Relaxed structures from a DFT study of the reaction O-AlMeCl* + H2O → O-AlMe(OH)* + HCl (co-reactant's ligand exchange; following O-H* + AlMe2Cl → O-AlMeCl* + CH4; the grafted Al is bonded to one O and one OH of the surface) on α-cristobalite SiO2(101) with 4.9 single silanols per nm²

They can include metastable forms, forms that only their symmetry keeps from distorting, and reference structures, such as a clean host or a free molecule. Many lattices were held, and may come from another functional. Learned potentials proposed many of the starting structures, and made any amorphous part.

A slab (1 Al, 1 C, 1 Cl, 20 H, 65 O and 32 Si atoms), relaxed in r2SCAN+rVV10 with the first 40 atoms held:
120
Lattice="12.8567 0 0 -2.0524 12.6918 0 0 0 25" pbc="T T F"
H 7.08 2.814 6
H 3.353 5.987 6
H -0.375 9.16 6
H 8.755 12.333 6
H 1.73 0.184 6.474
H 10.859 3.357 6.474
H 7.132 6.53 6.474
H 3.405 9.703 6.474
O 5.86 1.102 7.332
O 2.133 4.275 7.332
O 11.262 7.448 7.332
O 7.535 10.621 7.332
Si 6.589 2.542 7.355
Si 2.862 5.715 7.355
Si -0.866 8.888 7.355
Si 8.264 12.061 7.355
Si 2.254 0.295 7.843
O 9.267 0.518 7.774
Si 11.383 3.467 7.843
O 5.539 3.691 7.774
Si 7.656 6.64 7.843
O 1.812 6.864 7.774
Si 3.929 9.813 7.843
O 10.941 10.037 7.774
O 0 2.816 7.898
O 9.129 5.989 7.898
O 5.402 9.162 7.898
O 1.675 12.335 7.898
Si 5.232 0.017 8.345
O 2.383 1.84 8.29
Si 1.505 3.19 8.345
O 11.512 5.013 8.29
Si 10.634 6.363 8.345
O 7.785 8.186 8.29
Si 6.907 9.536 8.345
O 4.058 11.358 8.29
O 7.806 2.577 8.414
O 4.078 5.75 8.414
O 0.351 8.923 8.414
O 9.481 12.096 8.414
Si 9.099 1.717 8.851
O 10.407 2.667 8.869
Si 5.381 4.897 8.85
O 6.683 5.852 8.864
Si 1.65 8.064 8.854
O 2.954 9.019 8.865
Si 10.783 11.239 8.864
O -0.773 12.196 8.862
O 5.228 0.649 9.832
O 1.538 3.805 9.836
O 10.648 6.997 9.829
O 6.969 10.194 9.811
O 8.825 1.143 10.34
O 1.455 7.468 10.342
O 5.207 4.352 10.36
O 10.615 10.695 10.38
O 5.452 8.512 11.146
O 0.016 2.168 11.23
Si 6.259 9.914 11.217
Si 4.532 0.43 11.271
Si 0.838 3.563 11.268
O 9.225 5.309 11.256
Si 9.988 6.742 11.275
O 1.666 11.728 11.264
O 5.214 11.114 11.515
O 3.587 1.683 11.626
O -0.161 4.8 11.563
O 8.956 7.942 11.61
Si 9.343 1.312 11.865
Si 5.668 4.588 11.895
Si 1.907 7.708 11.881
Si 11.048 10.907 11.936
O 10.808 0.677 12
O 3.395 7.124 12.139
O 7.126 3.963 12.175
O 2.011 9.277 12.217
O -0.344 10.308 12.239
O 9.453 2.864 12.289
O 5.79 6.156 12.282
Si 4.938 7.522 12.331
O -1.734 12.469 12.345
O 5.723 0.411 12.387
Si 12.315 1.146 12.371
O 1.969 3.57 12.428
Si 8.687 4.284 12.402
O 11.149 6.775 12.401
O 7.378 9.93 12.38
Si 1.219 10.678 12.44
Si -0.388 5.894 12.738
Si 8.715 9.08 12.742
Si 4.982 12.226 12.65
O 8.317 0.484 12.835
Si 3.348 2.805 12.778
O 4.586 3.843 12.828
O 0.877 6.902 12.835
O 9.969 10.09 12.834
O 5.185 8.327 13.744
O 12.383 1.93 13.781
O 1.639 11.299 13.846
O 8.949 4.962 13.859
H 4.938 10.395 14.013
O 4.59 11.314 14.023
O -0.724 5.12 14.132
H 6.073 8.216 14.122
O 3.152 2.139 14.242
H -0.451 4.192 14.186
H 9.866 4.935 14.173
O 8.336 8.371 14.161
H 8.732 7.513 14.35
H 0.013 1.498 14.537
H 3.927 1.733 14.681
Al 2.911 11.308 15.018
H 1.891 1.233 15.141
O 1.096 0.827 15.542
H 3.122 8.834 15.616
Cl 5.147 0.559 15.946
C 3.093 9.773 16.178
H 1.124 1.064 16.474
H 3.995 9.812 16.798
H 2.241 9.707 16.863

A slab (1 Al, 1 C, 1 Cl, 20 H, 65 O and 32 Si atoms), relaxed in r2SCAN+rVV10 with the first 40 atoms held:
120
Lattice="12.8567 0 0 -2.0524 12.6918 0 0 0 25" pbc="T T F"
H 7.08 2.814 6
H 3.353 5.987 6
H -0.375 9.16 6
H 8.755 12.333 6
H 1.73 0.184 6.474
H 10.859 3.357 6.474
H 7.132 6.53 6.474
H 3.405 9.703 6.474
O 5.86 1.102 7.332
O 2.133 4.275 7.332
O 11.262 7.448 7.332
O 7.535 10.621 7.332
Si 6.589 2.542 7.355
Si 2.862 5.715 7.355
Si -0.866 8.888 7.355
Si 8.264 12.061 7.355
Si 2.254 0.295 7.843
O 9.267 0.518 7.774
Si 11.383 3.467 7.843
O 5.539 3.691 7.774
Si 7.656 6.64 7.843
O 1.812 6.864 7.774
Si 3.929 9.813 7.843
O 10.941 10.037 7.774
O 0 2.816 7.898
O 9.129 5.989 7.898
O 5.402 9.162 7.898
O 1.675 12.335 7.898
Si 5.232 0.017 8.345
O 2.383 1.84 8.29
Si 1.505 3.19 8.345
O 11.512 5.013 8.29
Si 10.634 6.363 8.345
O 7.785 8.186 8.29
Si 6.907 9.536 8.345
O 4.058 11.358 8.29
O 7.806 2.577 8.414
O 4.078 5.75 8.414
O 0.351 8.923 8.414
O 9.481 12.096 8.414
Si 1.651 8.064 8.85
Si 9.105 1.717 8.858
O 10.407 2.674 8.866
Si 5.379 4.894 8.853
O 6.682 5.849 8.864
O 2.953 9.021 8.865
Si 10.784 11.237 8.856
O -0.776 12.199 8.863
O 5.21 0.676 9.819
O 1.512 3.839 9.818
O 10.649 7.005 9.823
O 6.945 10.196 9.813
O 1.457 7.463 10.335
O 8.911 1.145 10.363
O 5.189 4.34 10.359
O 10.621 10.651 10.355
O 0.02 2.203 11.24
O 9.188 5.346 11.243
O 5.448 8.538 11.186
Si 6.248 9.946 11.236
Si 4.527 0.467 11.267
Si 0.815 3.617 11.25
Si 9.965 6.771 11.26
O 1.677 11.754 11.266
O 5.22 11.154 11.548
O 3.552 1.702 11.626
O -0.197 4.84 11.558
O 8.943 7.983 11.576
Si 9.366 1.351 11.908
Si 5.646 4.576 11.896
Si 1.918 7.722 11.866
Si 11.076 10.883 11.898
O 3.392 7.116 12.139
O 10.841 0.763 12.178
O 7.109 3.958 12.165
O 2.045 9.293 12.18
O -0.318 10.29 12.216
O -1.692 12.46 12.236
O 9.457 2.917 12.288
O 5.78 6.147 12.26
Si 4.935 7.518 12.345
O 5.732 0.481 12.355
Si 12.395 1.147 12.382
O 1.964 3.658 12.383
Si 8.661 4.318 12.391
O 11.118 6.811 12.396
O 7.391 9.968 12.38
Si 1.246 10.683 12.424
Si -0.408 5.948 12.725
Si 8.721 9.107 12.727
Si 4.967 12.275 12.682
O 8.314 0.532 12.846
Si 3.3 2.831 12.771
O 4.573 3.829 12.844
O 0.861 6.947 12.82
O 9.99 10.104 12.823
O -0.198 1.821 13.843
O 8.91 5.016 13.844
O 5.175 8.268 13.782
O 1.63 11.28 13.845
O -0.749 5.212 14.139
H 6.074 8.201 14.138
O 8.363 8.38 14.143
H 4.861 10.511 14.098
O 4.542 11.43 14.057
H 0.719 1.786 14.157
O 2.924 2.185 14.207
H 9.821 4.969 14.173
H -0.325 4.364 14.317
H 8.732 7.502 14.296
H 3.628 1.75 14.724
Al 2.72 11.504 15.177
H 3.52 9.105 15.622
Cl 5.329 0.868 15.726
C 3.336 9.987 16.246
O 1.022 11.893 16.347
H 0.527 11.106 16.605
H 4.282 10.208 16.754
H 2.636 9.669 17.027
H 1.259 12.366 17.155

A slab (1 Al, 1 C, 1 Cl, 20 H, 65 O and 32 Si atoms), relaxed in r2SCAN+rVV10 with the first 40 atoms held:
120
Lattice="12.8567 0 0 -2.0524 12.6918 0 0 0 25" pbc="T T F"
H 7.08 2.814 6
H 3.353 5.987 6
H -0.375 9.16 6
H 8.755 12.333 6
H 1.73 0.184 6.474
H 10.859 3.357 6.474
H 7.132 6.53 6.474
H 3.405 9.703 6.474
O 5.86 1.102 7.332
O 2.133 4.275 7.332
O 11.262 7.448 7.332
O 7.535 10.621 7.332
Si 6.589 2.542 7.355
Si 2.862 5.715 7.355
Si -0.866 8.888 7.355
Si 8.264 12.061 7.355
Si 2.254 0.295 7.843
O 9.267 0.518 7.774
Si 11.383 3.467 7.843
O 5.539 3.691 7.774
Si 7.656 6.64 7.843
O 1.812 6.864 7.774
Si 3.929 9.813 7.843
O 10.941 10.037 7.774
O 0 2.816 7.898
O 9.129 5.989 7.898
O 5.402 9.162 7.898
O 1.675 12.335 7.898
Si 5.232 0.017 8.345
O 2.383 1.84 8.29
Si 1.505 3.19 8.345
O 11.512 5.013 8.29
Si 10.634 6.363 8.345
O 7.785 8.186 8.29
Si 6.907 9.536 8.345
O 4.058 11.358 8.29
O 7.806 2.577 8.414
O 4.078 5.75 8.414
O 0.351 8.923 8.414
O 9.481 12.096 8.414
Si 9.105 1.718 8.86
O 10.408 2.674 8.867
Si 5.379 4.894 8.852
O 6.682 5.849 8.866
Si 1.651 8.064 8.851
O 2.953 9.021 8.866
Si 10.783 11.237 8.855
O -0.776 12.199 8.865
O 5.215 0.675 9.819
O 1.509 3.834 9.822
O 10.65 7.002 9.826
O 6.943 10.193 9.816
O 1.456 7.467 10.338
O 8.918 1.148 10.367
O 5.19 4.337 10.358
O 10.614 10.653 10.354
O 0.02 2.196 11.248
O 5.449 8.537 11.194
Si 6.249 9.945 11.242
Si 4.533 0.462 11.265
Si 0.814 3.611 11.255
O 9.194 5.343 11.251
Si 9.969 6.768 11.264
O 1.685 11.747 11.262
O 3.551 1.694 11.619
O -0.196 4.832 11.573
O 8.948 7.979 11.583
O 5.223 11.153 11.559
Si 9.366 1.352 11.916
Si 5.65 4.573 11.894
Si 1.922 7.719 11.87
Si 11.073 10.877 11.895
O 3.395 7.11 12.137
O 10.839 0.76 12.197
O 7.112 3.954 12.164
O 2.047 9.288 12.193
O -0.318 10.287 12.204
O -1.694 12.452 12.247
O 9.461 2.917 12.298
O 5.783 6.142 12.261
O 5.732 0.48 12.358
Si 12.393 1.141 12.39
O 1.962 3.642 12.391
Si 8.662 4.316 12.398
O 11.122 6.81 12.401
Si 4.937 7.513 12.351
O 7.396 9.963 12.385
Si 1.246 10.679 12.418
Si -0.406 5.946 12.735
Si 8.724 9.101 12.734
Si 4.965 12.273 12.695
Si 3.307 2.822 12.764
O 4.576 3.822 12.841
O 0.866 6.942 12.824
O 9.993 10.1 12.827
O 8.312 0.535 12.851
O 5.171 8.253 13.79
O 1.603 11.292 13.843
O -0.188 1.804 13.855
O 8.903 5.015 13.852
H 0.744 1.844 14.121
H 4.869 10.535 14.144
O 4.535 11.446 14.071
O 2.946 2.164 14.201
H 9.812 4.97 14.185
O -0.749 5.217 14.152
H 6.066 8.183 14.156
O 8.376 8.374 14.151
H -0.322 4.372 14.336
H 8.726 7.486 14.292
H 3.681 1.774 14.718
Al 2.673 11.478 15.217
H 3.585 9.116 15.64
H 0.238 11.833 15.576
Cl 5.267 0.856 15.759
C 3.341 9.983 16.265
O 0.912 11.769 16.268
H 0.906 12.609 16.745
H 4.255 10.246 16.81
H 2.613 9.643 17.006

A slab (1 Al, 1 C, 1 Cl, 20 H, 65 O and 32 Si atoms), relaxed in r2SCAN+rVV10 with the first 40 atoms held:
120
Lattice="12.8567 0 0 -2.0524 12.6918 0 0 0 25" pbc="T T F"
H 7.08 2.814 6
H 3.353 5.987 6
H -0.375 9.16 6
H 8.755 12.333 6
H 1.73 0.184 6.474
H 10.859 3.357 6.474
H 7.132 6.53 6.474
H 3.405 9.703 6.474
O 5.86 1.102 7.332
O 2.133 4.275 7.332
O 11.262 7.448 7.332
O 7.535 10.621 7.332
Si 6.589 2.542 7.355
Si 2.862 5.715 7.355
Si -0.866 8.888 7.355
Si 8.264 12.061 7.355
Si 2.254 0.295 7.843
O 9.267 0.518 7.774
Si 11.383 3.467 7.843
O 5.539 3.691 7.774
Si 7.656 6.64 7.843
O 1.812 6.864 7.774
Si 3.929 9.813 7.843
O 10.941 10.037 7.774
O 0 2.816 7.898
O 9.129 5.989 7.898
O 5.402 9.162 7.898
O 1.675 12.335 7.898
Si 5.232 0.017 8.345
O 2.383 1.84 8.29
Si 1.505 3.19 8.345
O 11.512 5.013 8.29
Si 10.634 6.363 8.345
O 7.785 8.186 8.29
Si 6.907 9.536 8.345
O 4.058 11.358 8.29
O 7.806 2.577 8.414
O 4.078 5.75 8.414
O 0.351 8.923 8.414
O 9.481 12.096 8.414
Si 5.383 4.899 8.84
Si 1.651 8.062 8.847
Si 9.101 1.719 8.855
O 10.411 2.666 8.868
O 6.683 5.855 8.862
O 2.95 9.023 8.865
Si 10.781 11.236 8.858
O -0.776 12.195 8.865
O 5.211 0.653 9.835
O 10.666 6.991 9.829
O 6.953 10.209 9.809
O 1.534 3.772 9.856
O 5.202 4.338 10.332
O 1.47 7.422 10.317
O 8.856 1.161 10.357
O 10.596 10.664 10.359
O 5.456 8.529 11.143
O 9.276 5.27 11.246
Si 6.272 9.92 11.233
Si 4.53 0.439 11.283
O 0.049 2.15 11.305
Si 0.873 3.548 11.311
Si 10.02 6.71 11.277
O 1.655 11.741 11.274
O -0.122 4.784 11.618
O 8.966 7.894 11.606
O 5.234 11.11 11.591
O 3.591 1.684 11.681
Si 5.709 4.599 11.846
Si 1.96 7.681 11.838
Si 9.369 1.316 11.886
Si 11.062 10.831 11.905
O 10.829 0.654 12.033
O 7.153 3.928 12.068
O 3.44 7.081 12.099
O 2.078 9.262 12.108
O 5.879 6.169 12.203
O -0.325 10.223 12.156
O 9.493 2.86 12.339
Si 4.978 7.5 12.309
O -1.714 12.391 12.331
O 5.723 0.406 12.389
Si 12.352 1.075 12.379
Si 8.693 4.266 12.39
O 11.181 6.763 12.402
O 7.415 9.905 12.374
Si 1.231 10.616 12.382
O 1.991 3.539 12.483
Si 8.731 9.026 12.74
Si 4.992 12.26 12.688
O 8.345 0.487 12.849
Si 3.413 2.839 12.816
O 4.59 3.938 12.78
Si -0.343 5.916 12.762
O 0.923 6.925 12.819
O 10 10.026 12.83
O 5.208 8.255 13.746
O 12.496 1.803 13.828
O 8.872 5.011 13.826
O 1.6 11.146 13.837
H 6.088 8.128 14.135
O 4.577 11.408 14.101
O -0.642 5.221 14.199
O 8.358 8.315 14.157
H 5.022 10.542 14.183
O 3.446 2.249 14.33
H 9.65 4.78 14.346
H 8.694 7.421 14.303
H -0.135 4.432 14.419
H 12.409 1.265 14.619
H 4.301 2.532 14.753
Al 2.863 11.247 15.006
H 3.924 0.674 15.191
Cl 6.361 2.355 15.347
O 4.651 0.202 15.651
H 5.429 0.981 15.652
H 3.501 8.905 15.819
C 3.224 9.854 16.288
H 2.343 9.658 16.907
H 4.032 10.131 16.973

A slab (1 Al, 1 C, 1 Cl, 20 H, 65 O and 32 Si atoms), relaxed in r2SCAN+rVV10 with the first 40 atoms held:
120
Lattice="12.8567 0 0 -2.0524 12.6918 0 0 0 25" pbc="T T F"
H 7.08 2.814 6
H 3.353 5.987 6
H -0.375 9.16 6
H 8.755 12.333 6
H 1.73 0.184 6.474
H 10.859 3.357 6.474
H 7.132 6.53 6.474
H 3.405 9.703 6.474
O 5.86 1.102 7.332
O 2.133 4.275 7.332
O 11.262 7.448 7.332
O 7.535 10.621 7.332
Si 6.589 2.542 7.355
Si 2.862 5.715 7.355
Si -0.866 8.888 7.355
Si 8.264 12.061 7.355
Si 2.254 0.295 7.843
O 9.267 0.518 7.774
Si 11.383 3.467 7.843
O 5.539 3.691 7.774
Si 7.656 6.64 7.843
O 1.812 6.864 7.774
Si 3.929 9.813 7.843
O 10.941 10.037 7.774
O 0 2.816 7.898
O 9.129 5.989 7.898
O 5.402 9.162 7.898
O 1.675 12.335 7.898
Si 5.232 0.017 8.345
O 2.383 1.84 8.29
Si 1.505 3.19 8.345
O 11.512 5.013 8.29
Si 10.634 6.363 8.345
O 7.785 8.186 8.29
Si 6.907 9.536 8.345
O 4.058 11.358 8.29
O 7.806 2.577 8.414
O 4.078 5.75 8.414
O 0.351 8.923 8.414
O 9.481 12.096 8.414
Si 5.381 4.897 8.849
Si 1.651 8.064 8.848
Si 9.104 1.718 8.86
O 10.408 2.672 8.867
O 6.682 5.853 8.863
O 2.952 9.023 8.865
Si 10.782 11.236 8.856
O -0.776 12.196 8.864
O 5.213 0.654 9.833
O 1.511 3.812 9.834
O 10.647 6.999 9.826
O 6.958 10.21 9.806
O 1.468 7.448 10.329
O 8.898 1.155 10.369
O 5.2 4.349 10.353
O 10.603 10.649 10.352
O 5.437 8.543 11.136
Si 6.249 9.94 11.216
Si 4.503 0.464 11.272
O -0.008 2.192 11.257
Si 0.814 3.591 11.27
O 9.211 5.32 11.253
Si 9.974 6.751 11.267
O 1.606 11.777 11.26
O 5.211 11.138 11.537
O 3.58 1.733 11.629
O -0.177 4.833 11.576
O 8.938 7.954 11.586
Si 9.351 1.344 11.918
Si 5.654 4.606 11.888
Si 1.925 7.724 11.857
Si 11.047 10.869 11.899
O 2.036 9.305 12.136
O 10.819 0.74 12.175
O 7.107 3.971 12.163
O 5.81 6.181 12.238
O 3.404 7.141 12.153
O -0.35 10.263 12.209
O -1.712 12.443 12.247
O 9.438 2.9 12.328
Si 4.952 7.539 12.321
O 5.686 0.403 12.39
Si 12.371 1.128 12.393
O 1.939 3.595 12.427
Si 8.658 4.312 12.411
O 11.132 6.806 12.397
O 7.377 9.947 12.373
Si 1.205 10.675 12.397
Si -0.393 5.949 12.735
Si 8.705 9.081 12.728
Si 4.958 12.256 12.668
O 8.299 0.503 12.845
Si 3.331 2.848 12.794
O 4.541 3.919 12.817
O 0.874 6.955 12.82
O 9.965 10.087 12.823
O 5.232 8.326 13.736
O 1.618 11.245 13.829
O -0.246 1.784 13.864
O 8.905 5.036 13.851
H 5.01 10.445 14.043
O 4.568 11.322 14.044
H 6.127 8.202 14.095
O 8.33 8.359 14.142
H 0.642 1.692 14.236
H 9.801 4.958 14.209
O -0.727 5.232 14.158
O 3.108 2.195 14.252
H 8.684 7.473 14.295
H -0.266 4.412 14.368
H 3.933 2.143 14.782
Al 2.882 11.03 14.974
H 2.937 8.487 15.248
Cl 6.021 2.119 15.358
H 5.405 0.757 15.825
C 3.076 9.348 15.909
O 2.879 12.41 16.113
H 4.048 9.211 16.395
H 2.315 9.266 16.693
H 3.079 12.242 17.039

A slab (1 Al, 1 C, 1 Cl, 20 H, 65 O and 32 Si atoms), relaxed in r2SCAN+rVV10 with the first 40 atoms held:
120
Lattice="12.8567 0 0 -2.0524 12.6918 0 0 0 25" pbc="T T F"
H 7.08 2.814 6
H 3.353 5.987 6
H -0.375 9.16 6
H 8.755 12.333 6
H 1.73 0.184 6.474
H 10.859 3.357 6.474
H 7.132 6.53 6.474
H 3.405 9.703 6.474
O 5.86 1.102 7.332
O 2.133 4.275 7.332
O 11.262 7.448 7.332
O 7.535 10.621 7.332
Si 6.589 2.542 7.355
Si 2.862 5.715 7.355
Si -0.866 8.888 7.355
Si 8.264 12.061 7.355
Si 2.254 0.295 7.843
O 9.267 0.518 7.774
Si 11.383 3.467 7.843
O 5.539 3.691 7.774
Si 7.656 6.64 7.843
O 1.812 6.864 7.774
Si 3.929 9.813 7.843
O 10.941 10.037 7.774
O 0 2.816 7.898
O 9.129 5.989 7.898
O 5.402 9.162 7.898
O 1.675 12.335 7.898
Si 5.232 0.017 8.345
O 2.383 1.84 8.29
Si 1.505 3.19 8.345
O 11.512 5.013 8.29
Si 10.634 6.363 8.345
O 7.785 8.186 8.29
Si 6.907 9.536 8.345
O 4.058 11.358 8.29
O 7.806 2.577 8.414
O 4.078 5.75 8.414
O 0.351 8.923 8.414
O 9.481 12.096 8.414
Si 9.107 1.72 8.855
O 10.408 2.675 8.867
Si 5.378 4.894 8.855
O 6.682 5.848 8.865
Si 1.65 8.063 8.85
O 2.952 9.021 8.866
Si 10.782 11.236 8.856
O -0.775 12.196 8.864
O 5.228 0.665 9.825
O 1.52 3.831 9.823
O 10.651 7.006 9.823
O 6.929 10.188 9.82
O 1.456 7.453 10.332
O 8.923 1.15 10.362
O 5.179 4.347 10.362
O 10.604 10.651 10.352
O 0.05 2.181 11.245
O 9.206 5.329 11.234
O 5.458 8.503 11.2
Si 6.249 9.913 11.248
O 1.681 11.728 11.242
Si 4.52 0.447 11.258
Si 0.836 3.601 11.262
Si 9.974 6.757 11.261
O 3.549 1.677 11.616
O -0.184 4.815 11.577
O 8.944 7.962 11.585
O 5.201 11.105 11.587
Si 9.393 1.357 11.902
Si 5.649 4.557 11.901
Si 1.919 7.701 11.865
Si 11.068 10.865 11.894
O 7.122 3.947 12.122
O 3.392 7.095 12.136
O 10.861 0.762 12.176
O 2.049 9.273 12.174
O -0.324 10.259 12.179
O -1.683 12.437 12.248
O 9.471 2.914 12.303
O 5.776 6.122 12.299
O 5.717 0.452 12.371
Si 12.418 1.132 12.391
O 1.984 3.638 12.398
Si 8.664 4.312 12.387
O 11.128 6.796 12.395
Si 4.932 7.493 12.365
O 7.393 9.948 12.39
Si 1.232 10.656 12.396
Si -0.404 5.93 12.736
Si 8.725 9.083 12.737
Si 4.985 12.285 12.655
O 8.339 0.509 12.816
Si 3.313 2.795 12.782
O 4.591 3.785 12.842
O 0.866 6.93 12.823
O 9.99 10.085 12.823
O 8.898 5.033 13.831
O 5.157 8.259 13.797
O 1.61 11.267 13.815
O -0.175 1.802 13.851
O 4.557 11.501 14.099
H 0.742 1.769 14.166
O 2.957 2.116 14.201
H 9.795 4.961 14.189
O -0.748 5.203 14.152
H 6.045 8.157 14.174
O 8.37 8.358 14.152
H 4.965 10.625 14.224
H -0.327 4.355 14.336
H 8.722 7.47 14.296
H 3.613 1.541 14.661
Al 2.828 11.538 15.004
H 6.074 1.63 15.286
Cl 7.078 2.489 15.306
O 4.769 0.549 15.48
H 3.362 9.248 15.991
H 4.686 0.712 16.425
C 3.102 10.23 16.404
H 2.2 10.077 17.006
H 3.904 10.511 17.096

A slab (1 Al, 1 C, 1 Cl, 20 H, 65 O and 32 Si atoms), relaxed in r2SCAN+rVV10 with the first 40 atoms held:
120
Lattice="12.8567 0 0 -2.0524 12.6918 0 0 0 25" pbc="T T F"
H 7.08 2.814 6
H 3.353 5.987 6
H -0.375 9.16 6
H 8.755 12.333 6
H 1.73 0.184 6.474
H 10.859 3.357 6.474
H 7.132 6.53 6.474
H 3.405 9.703 6.474
O 5.86 1.102 7.332
O 2.133 4.275 7.332
O 11.262 7.448 7.332
O 7.535 10.621 7.332
Si 6.589 2.542 7.355
Si 2.862 5.715 7.355
Si -0.866 8.888 7.355
Si 8.264 12.061 7.355
Si 2.254 0.295 7.843
O 9.267 0.518 7.774
Si 11.383 3.467 7.843
O 5.539 3.691 7.774
Si 7.656 6.64 7.843
O 1.812 6.864 7.774
Si 3.929 9.813 7.843
O 10.941 10.037 7.774
O 0 2.816 7.898
O 9.129 5.989 7.898
O 5.402 9.162 7.898
O 1.675 12.335 7.898
Si 5.232 0.017 8.345
O 2.383 1.84 8.29
Si 1.505 3.19 8.345
O 11.512 5.013 8.29
Si 10.634 6.363 8.345
O 7.785 8.186 8.29
Si 6.907 9.536 8.345
O 4.058 11.358 8.29
O 7.806 2.577 8.414
O 4.078 5.75 8.414
O 0.351 8.923 8.414
O 9.481 12.096 8.414
Si 9.106 1.719 8.855
O 10.408 2.675 8.868
Si 5.38 4.896 8.852
O 6.682 5.852 8.865
Si 1.65 8.063 8.852
O 2.953 9.021 8.866
Si 10.783 11.236 8.857
O -0.775 12.197 8.865
O 5.21 0.672 9.822
O 1.517 3.831 9.824
O 10.65 7.004 9.825
O 6.935 10.185 9.822
O 1.456 7.453 10.334
O 8.915 1.15 10.363
O 5.204 4.343 10.36
O 10.609 10.654 10.356
O 0.043 2.184 11.246
O 9.193 5.346 11.249
O 5.447 8.526 11.213
Si 4.521 0.445 11.263
Si 0.832 3.601 11.262
Si 9.974 6.767 11.265
Si 6.256 9.925 11.254
O 1.69 11.724 11.256
O 3.54 1.665 11.644
O -0.188 4.815 11.579
O 8.951 7.976 11.589
O 5.229 11.134 11.587
Si 9.39 1.364 11.9
Si 5.66 4.572 11.899
Si 1.921 7.699 11.867
Si 11.075 10.869 11.898
O 3.394 7.09 12.134
O 10.854 0.757 12.17
O 7.123 3.953 12.175
O 2.05 9.269 12.18
O -0.319 10.264 12.186
O 9.481 2.924 12.291
O 5.789 6.138 12.283
O -1.682 12.443 12.251
O 5.732 0.468 12.351
Si 12.41 1.132 12.388
O 1.979 3.636 12.399
Si 8.674 4.32 12.401
O 11.129 6.8 12.398
Si 4.93 7.501 12.368
O 7.398 9.953 12.397
Si 1.24 10.655 12.413
Si -0.404 5.931 12.738
Si 8.73 9.093 12.746
Si 4.989 12.301 12.665
O 8.329 0.553 12.841
Si 3.318 2.807 12.784
O 4.585 3.812 12.828
O 0.869 6.924 12.826
O 9.994 10.096 12.83
O 5.15 8.248 13.809
O 1.614 11.256 13.834
O -0.202 1.805 13.851
O 8.927 5.01 13.855
O 4.567 11.514 14.099
H 0.702 1.75 14.194
O 3.021 2.182 14.245
H 9.842 4.975 14.176
O -0.758 5.204 14.153
H 6.028 8.13 14.199
O 8.379 8.368 14.161
H 4.953 10.627 14.215
H -0.335 4.358 14.34
H 8.755 7.494 14.321
H 3.674 1.505 14.641
Al 2.822 11.6 15.023
O 4.709 0.613 15.329
H 3.776 3.3 15.582
H 3.396 9.328 16.041
H 5.111 1.093 16.056
C 3.136 10.316 16.44
Cl 4.545 3.784 16.514
H 2.241 10.177 17.055
H 3.943 10.61 17.119

A slab (1 Al, 1 C, 1 Cl, 20 H, 65 O and 32 Si atoms), relaxed in r2SCAN+rVV10 with the first 40 atoms held:
120
Lattice="12.8567 0 0 -2.0524 12.6918 0 0 0 25" pbc="T T F"
H 7.08 2.814 6
H 3.353 5.987 6
H -0.375 9.16 6
H 8.755 12.333 6
H 1.73 0.184 6.474
H 10.859 3.357 6.474
H 7.132 6.53 6.474
H 3.405 9.703 6.474
O 5.86 1.102 7.332
O 2.133 4.275 7.332
O 11.262 7.448 7.332
O 7.535 10.621 7.332
Si 6.589 2.542 7.355
Si 2.862 5.715 7.355
Si -0.866 8.888 7.355
Si 8.264 12.061 7.355
Si 2.254 0.295 7.843
O 9.267 0.518 7.774
Si 11.383 3.467 7.843
O 5.539 3.691 7.774
Si 7.656 6.64 7.843
O 1.812 6.864 7.774
Si 3.929 9.813 7.843
O 10.941 10.037 7.774
O 0 2.816 7.898
O 9.129 5.989 7.898
O 5.402 9.162 7.898
O 1.675 12.335 7.898
Si 5.232 0.017 8.345
O 2.383 1.84 8.29
Si 1.505 3.19 8.345
O 11.512 5.013 8.29
Si 10.634 6.363 8.345
O 7.785 8.186 8.29
Si 6.907 9.536 8.345
O 4.058 11.358 8.29
O 7.806 2.577 8.414
O 4.078 5.75 8.414
O 0.351 8.923 8.414
O 9.481 12.096 8.414
Si 9.111 1.723 8.845
Si 1.648 8.064 8.849
O 10.409 2.681 8.864
Si 5.378 4.891 8.854
O 6.679 5.851 8.866
O 2.956 9.016 8.869
Si 10.776 11.236 8.852
O -0.772 12.187 8.868
O 5.246 0.632 9.84
O 1.551 3.841 9.817
O 10.691 7.02 9.813
O 6.886 10.158 9.843
O 8.96 1.147 10.345
O 1.43 7.466 10.334
O 10.525 10.662 10.339
O 5.203 4.308 10.352
O 0.207 2.089 11.217
O 9.216 5.342 11.175
Si 10.02 6.745 11.246
Si 4.631 0.376 11.312
Si 0.919 3.542 11.265
Si 6.311 9.921 11.331
O 1.843 11.631 11.326
O 5.511 8.511 11.36
O -0.15 4.701 11.618
O 9.002 7.943 11.595
O 3.6 1.565 11.678
Si 11.106 10.804 11.845
O 5.313 11.121 11.763
Si 9.502 1.397 11.852
Si 5.71 4.489 11.881
Si 1.933 7.634 11.861
O -0.281 10.151 11.903
O 3.411 6.999 12.034
O 10.958 0.756 12.095
O 7.194 3.89 12.096
O 9.623 2.964 12.213
Si 8.733 4.306 12.329
O 5.816 6.057 12.276
O 2.077 9.181 12.289
O -1.604 12.357 12.271
O 5.836 0.457 12.398
Si 12.517 1.07 12.364
O 2.089 3.602 12.378
O 11.176 6.722 12.377
Si 4.929 7.397 12.38
O 7.517 9.946 12.402
Si 1.213 10.561 12.381
Si -0.374 5.843 12.746
O 8.443 0.663 12.822
Si 3.387 2.726 12.792
O 4.687 3.692 12.844
O 0.909 6.827 12.824
Si 8.811 9.048 12.766
O 10.106 10.013 12.845
Si 5.133 12.355 12.786
O -0.114 1.769 13.818
O 8.946 5.011 13.785
O 4.97 7.983 13.914
O 1.268 11.141 13.856
H 9.845 4.955 14.143
H 0.789 1.727 14.17
O 2.99 2.112 14.238
O -0.739 5.144 14.171
O 8.463 8.309 14.172
H -0.37 4.268 14.339
H 8.76 7.395 14.272
H 5.85 8.087 14.302
O 4.977 11.759 14.308
H 3.565 1.484 14.704
H 3.661 9.015 14.815
H 4.156 10.509 14.798
H 4.576 12.372 14.952
O 3.467 9.894 15.195
Al 1.833 10.768 15.445
H 0.502 8.742 16.197
Cl 2.622 12.681 16.184
C 0.706 9.732 16.62
H -0.266 10.216 16.766
H 1.143 9.578 17.611
